First-principles data

formula	space group	system	theory	remark	result
amorphous In-Ga oxide (In:Ga = 2:1)	-	In atom (bonded to 6 O at 2.13 to 2.30 Å), defect-free, quenched sample 5	HSE06 on r2SCAN geometries	such values missed their lab check, which had only other elements; a learned potential made the glass	¹¹⁵In quadrupolar coupling constant C_Q 194 MHz
bare NiSi (010) substrate (Pnma axes, b < a, c)	-	O atom (bonded to C and Ti, and to Si of the surface; one of 3 alike) of intact adsorbed Ti(OMe)4, adsorbate coverage of 0.89 per nm²	RPBE ΔSCF on r2SCAN+rVV10 geometries	not checked against measurements; the thin slab distorts; the surface is metastable, as it has a lower form; partly dissociated, with a bond stretched by over 18%	core-level O 1s binding-energy shift (relative to O bonded to C and Ti in gaseous Ti(OMe)4, after adding the adsorbate-free surface's work function) 0.47 eV
antipolar orthorhombic (Pbca) HfO2 co-doped with 3.12 cat.% Y and 3.12 cat.% P	-	cell and ions relaxed to zero stress, single Hf30YPO64 SQS cell	DFT-PBEsol	not checked against measurements	shortest cell edge in the pseudocubic setting 4.999 Å; pseudocubic lattice parameter b_pc, with a_pc ≤ b_pc ≤ c_pc 5.072 Å; largest pseudocubic lattice parameter 5.237 Å
clean (010) surface of the β polymorph of Ga2O3	-	band of the Mo-O stretch of O bonded to Mo (one mode per cell) at the reacting site after the step MoO2Cl2 → MoO2Cl* + Cl*, lateral cell size 1.4 nm²	DFT-PBEsol	such values missed their lab check in r2SCAN+rVV10; other bonds also changed, which the equation doesn't show; the product may have lower forms	wave number (harmonic) 1021 cm-1
amorphous In-Zn oxide (In:Zn = 1:2)	-	O atom (bonded to 2 In and 2 Zn at 1.92 to 2.33 Å), defect-free, quenched sample 5	HSE06 on r2SCAN geometries	such values missed their lab check; a learned potential made the glass	¹⁷O quadrupolar coupling constant C_Q -2.81 MHz
SiO2(101) (α-cristobalite, 4.9 single silanols/nm²)	-	band of the Si-O stretch of OH bonded to Si (mixed with the wag of CH2 bonded to C and Ru; motion of the slab's own bonds; the higher in wavenumber of 2 such; one mode per cell) at the reacting site after the step O-H* + Ru(EtCp)(dmpd) → O-Ru(dmpd)* + EtCpH (dmpd = 2,4-dimethylpentadienyl), lateral cell size 1.6 nm²	rev-vdW-DF2	such values missed their lab check in r2SCAN+rVV10; the product may have lower forms	wave number (harmonic) 935 cm-1
β-ZrF4 (100) surface	-	reaction Zr(tfac)2* + 2 F* → Zr vacancy + ZrF2(tfac)2(g) (tfac = trifluoroacetylacetonate) at a top Zr atom (originally bonded to 6 F), lateral cell area of 1.54 nm²	rev-vdW-DF2//r2SCAN+rVV10	not checked against measurements; a state may be metastable; crowded by its periodic images	etch product desorption energy 2.88 eV
Ir(111) with 0.25 ML of O in fcc hollows, (2×2)	-	band of the symmetric Ir-O stretch of OH bonded to two Ir (one mode per cell) at the reacting site after the step RuCp2 → C10H9Ru* + H* (RuCp2 dissociates at a C-H bond of a ring), lateral cell size 1.0 nm²	r2SCAN+rVV10	such values missed their lab check in r2SCAN+rVV10; the product may have lower forms	wave number (harmonic) 446 cm-1; harmonic frequency with H replaced by D 439 cm-1
zinc-blende ZnS	F-43m	Hf on Zn's site, in the growth that favours it most, with chemical potentials relative to the elements of -1.48 eV for Hf and 0 eV for Zn	r2SCAN with HSE06 band edges	not checked against measurements	formation energy at the VBM for charge state +2 -1.90 eV; formation energy at the VBM for charge state +1 0.26 eV; formation energy at the VBM for charge state 0 3.26 eV; formation energy at the VBM for charge state -1 6.72 eV; formation energy at the VBM for charge state -2 10.38 eV; ΔH_f (E_F = E_VBM + E_g/2) 1.47 eV
gaseous MoCl2(NCMe)	-	name: (acetonitrile)dichloromolybdenum	G0W0@ωB97X-D3(BJ)//ωB97X-D3(BJ)	not checked against measurements	binding energy of occupied level 7 counted down from the HOMO, degenerate levels counted once 12.5 eV; binding energy of occupied level 8 counted down from the HOMO, degenerate levels counted once 13.2 eV; binding energy of occupied level 9 counted down from the HOMO, degenerate levels counted once 13.5 eV; binding energy of occupied level 10 counted down from the HOMO, degenerate levels counted once 13.7 eV; binding energy of occupied level 11 counted down from the HOMO, degenerate levels counted once 14.6 eV; binding energy of occupied level 12 counted down from the HOMO, degenerate levels counted once 15.9 eV
aqueous cleavage of the Ge-Ge bond of GeH(GeH3)(OH)-GeH3 (a cluster model of germanium) by F⁻ with NH4⁺	-	direct reaction with 1 M pre-associated etchant without forming an adduct, 3 extra explicit solvent waters	ωB97M-V/SMD//B3LYP-D4	this method missed its lab check	reactant-complex free energy at 25 °C, referenced to the free reactants 20.8 kJ/mol; free energy of activation for step 1 (Ge-Ge bond rupture with Ge-F bond formation) relative to the separate reactants at 25 °C 108.9 kJ/mol; ΔG_rel of the first intermediate vs. separated reactants, bond broken and new group bonded to the center, 25 °C 106.4 kJ/mol; ΔG of the second intermediate vs. separated reactants (bond broken, new group bound to the center, 25 °C) 111.8 kJ/mol; G_rel of the 3rd TS (H transfer, T = 25 °C, zero at separated reactants) 123.9 kJ/mol; relative free energy of the product complex (PC) at 25 °C, with the sum of the isolated reactants set to zero 30.9 kJ/mol
amorphous In-Ga-Zn-O (In:Ga:Zn = 1:4:1)	-	O atom (neighbours Ga at 1.93 Å (which has 5 O), In at 2.11 Å (6 O), In at 2.27 Å (6 O)), quenched structure 2, no defects, broadening of 1 eV, energy axis shifted so the ZnO peak matches experiment	r2SCAN with a full core hole	such values missed their lab check; a learned potential made the glass	leading-edge position of the O K-edge XAS at σ_abs = 0.25 Mb 531.22 eV; intensity-weighted mean energy of the O K-edge absorption (528–548 eV) 538.51 eV; photon energy of the 1st of 5 absorption maxima at the oxygen K edge 532.8 eV; E_peak (O K-edge XAS, 2nd of 5 peaks) 534.1 eV; O K-edge XAS peak energy E_peak (3rd of 5) 538.7 eV; E_peak (O K-edge XAS, peak 4 of 5) 543.1 eV
V_In near the Al2O3/In0.5Ga0.5As(001) interface (As-terminated In0.5Ga0.5As)	-	2.3 Å into the In0.5Ga0.5As from interface 2, the lower As-terminated (001) face of In0.5Ga0.5As against Al2O3, at a site bonded to 4 As, Fermi level at the VBM of In0.5Ga0.5As, against tetragonal In	HISS	one site in one model; the defect moves or rebonds away from this site; a hybrid's energy for a metal is a doubtful reference; not checked against measurements	formation energy, charge state +1 1.80 eV; formation energy, charge state 0 2.85 eV; formation energy, charge state -1 3.93 eV
RuCl2(CO)3* → RuCl(CO)3* + Cl* on Ru/Si-terminated RuSi(110) (CsCl-type) with 5.1 Cl per nm² already adsorbed	-	simulation cell of 0.97 nm² in the surface plane	harmonic transition-state theory on r2SCAN+rVV10//rev-vdW-DF2	the same calculation in rev-vdW-DF2 missed its lab check on clean surfaces' barriers; the surface itself rearranges; an adsorbed state may be short-lived; the layer rearranges into a higher form than its reference, and a lower one may exist; may be too fast, as any rise to the separated fragments isn't counted	log10(k_1/s⁻¹), forward step, T = 200 °C 11.6; log10(k_1/s⁻¹), forward step, T = 300 °C 11.9; log10(k_1/s⁻¹), forward step, T = 400 °C 12.1
amorphous In-Ga-Zn-O (In:Ga:Zn = 1:3:6)	-	H atom (neighbours Zn at 1.68 Å (which has 3 O), Ga at 1.89 Å (4 O); nearest O at 2.42 and 2.49 Å) at interstitial H (charge -1; as H on metal; nearest metals Zn at 1.7 Å, Ga at 1.9 Å, Ga at 2.8 Å, In at 2.8 Å and Zn at 2.9 Å)	HSE06 on r2SCAN geometries	such values missed their lab check, which had only other elements; a learned potential made the glass; usually not the lowest form at this charge	²H NMR quadrupolar coupling parameter C_Q 0.067 MHz; electric field gradient asymmetry parameter 0.03
diamond-cubic Ge	-	substitutional N complexed with substitutional B, N↑ − N↓ equivalent to 2 μB at q = -2 and 1 μB at q = -3	HISS	one charge is never the lowest (negative U); the spin is unsure; it has rearranged away from the named sites; the pair isn't bound at some charges; such values missed their lab check	photon energy of vertical emission on electron capture at charge -2, if radiative 0.07 eV; E_abs for electron photoemission to the conduction band from q = -3 (vertical) 0.43 eV; vertical emission energy for radiative capture of a hole by the defect in charge state -3 0.63 eV; vertical optical ionization energy, hole to the valence band, initial charge state -2 0.99 eV
non-crystalline HfO2 layer over a non-crystalline SiO2 underlayer	-	Hf atom (bonded to 5 O at 1.95 to 2.16 Å and 1 H at 2.04 Å; bonded to the added H; 0.6 Å into the amorphous HfO2 from the interface) at an O vacancy with added H (charge -1; 1.5 Å into the amorphous HfO2 from the interface) in a stack	DFT-HSE06	one small model of the interface	ground-state intrinsic atomic orbital charge q_IAO of Hf 1.56 e
MoP	No. 187	Pt diffusion via vacancies, substitutional on the P site, paired with V_P	DFT-r2SCAN	-	net Bader charge of the Pt atom in the transition state -0.94 e; transition-state platinum magnetic moment 0 μ_B; relaxation volume ΔV_rel at the transition state 4.0 Å³; shortest Pt–Mo separation in the transition-state geometry 2.54 Å; shortest Pt–P separation in the transition-state geometry 3.14 Å
monoclinic ZrO2	P21/c	Li on Zr's site, charge -2, spin 1/2, about C1 symmetry, nucleus: Zr with 7 O at 2.05 to 2.27 Å, 4.77 Å from the atom with the most spin	DFT-HSE06	this charge is never the stable one; the isotropic part lacks core polarization	b(⁹¹Zr) (axial hf coupling, A∥ = a + 2b) -0.66 MHz
a-Ga-Zn-O (cation ratio Ga:Zn = 1:1)	-	O atom (of a hydroxyl; neighbours Ga at 1.86 Å (which has 4 O), Zn at 1.95 Å (4 O); H at 0.973 Å; 0.97 Å from the defect) at interstitial H (charge +1; as a hydroxyl; nearest metals Ga at 2.4 Å, Zn at 2.6 Å, Zn at 2.9 Å, Ga at 3.2 Å and Zn at 3.2 Å)	r2SCAN with a full core hole	such values missed their lab check; a learned potential made the glass; includes a lasting rearrangement of the glass	chemical shift of the O K absorption edge onset vs. the same atom with the defect absent 2.01 eV; O K-edge XAS spectral centroid relative to that of the same atom in the absence of the defect 0.90 eV
monoclinic HfO2	-	Hf monovacancy complexed with W on the Hf site, N↑ − N↓ equivalent to 0 μB at q = 0 and 1 μB at q = -1	HISS	one charge is never the lowest (negative U); one vibration describes it poorly; from an extrapolated curve; such values missed their lab check	dimensionless Huang–Rhys coupling constant S for the defect relaxing in charge state 0 from its charge -1 geometry 53
rutile TiO2 with 1 La for Ti and 1 interstitial Li in 16 formula units	-	lowest arrangement found, stress-free, space group P1, the ideal rutile cell's axes a ≤ b, single domain at 0 K and fixed strain	DFT (LDA)	the same calculation in r2SCAN+rVV10 missed its lab check; the rutile cell is partly reconstructed; the rutile cell can't hold a distortion that may lower it; undoped rutile TiO2 comes out much too soft	average total (electronic + ionic) dielectric constant 129; static k-value in the a direction 96.9; static ε_r along b 93.7; static dielectric constant along c 196
otherwise H-passivated (110) surface of Si	-	band of the Si-H stretch of SiH bonded to Ge and two Si (one mode per cell) beside the reacting site before the step Si2H6(g) → Si2H5* + H* (at two bonded surface atoms (bare Ge and bare Ge)), lateral cell size 1.3 nm²	rev-vdW-DF2	-	average interatomic distance in the bonds that stretch 1.511 Å
the aqueous oxidation of the Si-Si bond of SiF3-Si(GeH3)3 (a cluster model of SiGe) by H2O2	-	3 further explicit waters, etchant at 1 mol/L, multistep oxidation	r2SCAN-D4/SMD//B3LYP-D4	this method missed its lab check	reactant-complex free energy at 25 °C, referenced to the free reactants 33.2 kJ/mol; free energy of TS1 (Si–O formation with H transfer) relative to the isolated reactants at 25 °C 25.6 kJ/mol; relative Gibbs energy of the intermediate adduct (25 °C, separated reactants taken as zero) 20.8 kJ/mol; Gibbs energy of the second transition state relative to the separated reactants (2 Si-O bonds form, Si-Si breaks, O-O breaks and H transfer, 25 °C) 13.2 kJ/mol; relative free energy of the product complex (PC) at 25 °C, with the sum of the isolated reactants set to zero -493.9 kJ/mol
bilayer of GaSe-type Ga2SeTe (Se-Ga-Ga-Te from the bottom) on ZrSe2 in AbC BccB stacking	-	site letters run upward, cations lowercase and anions uppercase, layers constrained to equal in-plane lattice constants	r2SCAN+rVV10	not checked against measurements	energy relative to AbC AbbA stacking 16.70 meV per unit cell; interlayer spacing d (between the facing atomic planes) 3.265 Å; change in electrostatic potential from the bottom vacuum to the top vacuum 354.6 mV; rigid-layer shear mode frequency 11.2 cm-1; layer-breathing phonon frequency with the layers treated as rigid 26.6 cm-1; 2D electron density lost by the bottom layer to the top layer -0.62 ×10¹² cm⁻²
the reaction RhF6* → RhF5* + F* on Si-terminated MnP-type RhSi(011) (axes b < a < c) precovered with 7.6 Cl per nm²	-	1.58 nm² cell	r2SCAN+rVV10//rev-vdW-DF2	the same calculation in rev-vdW-DF2 missed its lab check on clean surfaces' barriers; the layer rearranges into a higher form than its reference, and a lower one may exist; any barrier to entering the layer is left out	TS energy vs. gas-phase reactant -4.80 eV
O_i point defect near the interface of a-HfO2 on a-Al2O3	-	host a-Al2O3, depth from interface 2: 0.9 Å, bonded neighbors: 2 O at q = +2, 2 Al and 2 Hf at q = -2	TASK	one site in one model; includes a wider rearrangement of the stack; the defect moves or rebonds away from this site; not converged with the cell's size; its depth differs with its charge; the same calculation in HSE06 missed its lab check	effective electron correlation energy, U_eff, of the defect in charge state 0 0.78 eV
reaction HfCp(NH)Cl2* → HfCpCl2* + NH* on Hf/N-terminated HfN(100)	-	-	rev-vdW-DF2	this method missed its lab check	activation energy from the adsorbed reactant 1.56 eV
gaseous SiH2(NHtBu)2	-	name: bis(tert-butylamino)silane (BTBAS)	binary-encounter-Bethe (BEB) theory on G0W0 levels//ωB97X-D3(BJ)	not checked against measurements	total ionisation cross section σ_ion for 10 eV electrons 0.336 Å²; total ionisation cross section σ_ion for 12 eV electrons 1.03 Å²; total ionisation cross section σ_ion for 15 eV electrons 4.24 Å²; total ionisation cross section σ_ion for 20 eV electrons 11.7 Å²; total ionisation cross section σ_ion for 30 eV electrons 22.5 Å²; total ionisation cross section σ_ion for 50 eV electrons 31.0 Å²
missing O atom near the interface of noncrystalline SiO2 with the β-Ga2O3(010) surface	-	5.3 Å into β-Ga2O3 from interface 1, site bonded to 3 Ga	DFT-HSE06	one site in one model	total spin magnetization in charge state 0 0.00 μ_B; minimum Ga–Ga distance across the vacancy (q = 0) 2.67 Å
bilayer of boron phosphide on WSSe (S-W-Se from the bottom) in AbA Cb stacking	-	site letters run upward, cations lowercase and anions uppercase, layers constrained to equal in-plane lattice constants	rev-vdW-DF2	not checked against measurements	change in electrostatic potential from the bottom vacuum to the top vacuum 877.4 mV; rigid-layer shear mode frequency 27.4 cm-1; layer-breathing phonon frequency with the layers treated as rigid 55.4 cm-1
free-standing (0001) film of 6 cation layers cut from hexagonal (P-3m1) La2O3	-	indexed on a 3.9 × 3.9 × 6.1 Å cell, 2×2 cell, bare, doped with 1 Hf for La and 1 N for O per 53 Å² cell, dopants in the second cation layer	r2SCAN on r2SCAN+rVV10 geometries	the same calculation in r2SCAN+rVV10 missed its lab check	segregation energy from the film's middle (negative if favorable) -0.272 eV per Hf